[PBEsol] Ru2NiCu in R-3m, (11-20) surface, 3.9 Å film: electronic DOS in a window of about ±0.2 eV centered on the Fermi energy = 1.706 states/eV per atom
[PBEsol] InGaTe2 in R-3m: electronic DOS in a window of about ±0.2 eV centered on the Fermi energy = 0.424 states/eV per atom, avg. Fermi velocity v_F = 9.308 10⁵ m/s
[r²SCAN+rVV10] 1T-NiTe₂ in P-3m1, trigonal, (10-10) face, t_film = 10.0 Å: electronic DOS in a window of about ±0.2 eV centered on the Fermi energy = 0.496 states/eV per atom
[PBE] MnS₂ in Pa-3, cubic, (001) face, t_film = 8.2 Å (remark: doubtful): electronic DOS in a window of about ±0.2 eV centered on the Fermi energy = 0.404 states/eV per atom, spin polarization ratio near the Fermi energy = 8.09 %, largest on-site spin moment = 2.694 μ_B
[PBEsol] Zr₂PdZn, (110)-oriented slab, with a thickness of about 10 Å: electronic DOS in a window of about ±0.2 eV centered on the Fermi energy = 1.236 states/eV per atom
[PBE] ZrBrCl in P4/nmm, (100) surface, 7.0 Å film: electronic DOS in a window of about ±0.2 eV centered on the Fermi energy = 0.840 states/eV per atom
[PBEsol] 1T-TiSe₂, nanosheet, thickness of 2 layers: electronic DOS in a window of about ±0.2 eV centered on the Fermi energy = 0.295 states/eV per atom
[rev-vdW-DF2] SnMgTiTe₄ in R3m, rhombohedral, nanosheet, 1L: electronic DOS in a window of about ±0.2 eV centered on the Fermi energy = 0.546 states/eV per atom, spin polarization ratio near the Fermi energy = 55.55 %, largest on-site spin moment = 0.485 μ_B
[PBEsol] FeRu in P4/mmm, tetragonal, (110) face, t_film = 3.6 Å (remark: doubtful): electronic DOS in a window of about ±0.2 eV centered on the Fermi energy = 2.204 states/eV per atom
[PBE] ordered Zr₀.₅Ti₀.₅Si in Pmn2₁, orthorhombic, (100) face, t_film = 5.6 Å: electronic DOS in a window of about ±0.2 eV centered on the Fermi energy = 0.545 states/eV per atom
[PBE] ordered Hf₀.₅Ti₀.₅Si in Pmc2₁, orthorhombic: electronic DOS in a window of about ±0.2 eV centered on the Fermi energy = 0.286 states/eV per atom
[r2SCAN] LuRu₂Si₂ in I4/mmm, tetragonal, (100) face, t_film = 4.2 Å: electronic DOS in a window of about ±0.2 eV centered on the Fermi energy = 0.951 states/eV per atom
[rev-vdW-DF2] PdPtSTe in R3m, rhombohedral, nanosheet, thickness of 2 layers: electronic DOS in a window of about ±0.2 eV centered on the Fermi energy = 0.554 states/eV per atom
[PBE] D023 HfAl₃, (100) face, t_film = 5.9 Å: electronic DOS in a window of about ±0.2 eV centered on the Fermi energy = 0.608 states/eV per atom
[PBEsol] Ca₂N, (11-20)-oriented slab, ≈9 Å thick, Ca → Mg substitution at the outermost Ca sites: electronic DOS in a window of about ±0.2 eV centered on the Fermi energy = 0.357 states/eV per atom
[PBE+D4] L12 AuAg₃, (111) face, t_film = 4.8 Å (remark: doubtful): electronic DOS in a window of about ±0.2 eV centered on the Fermi energy = 0.281 states/eV per atom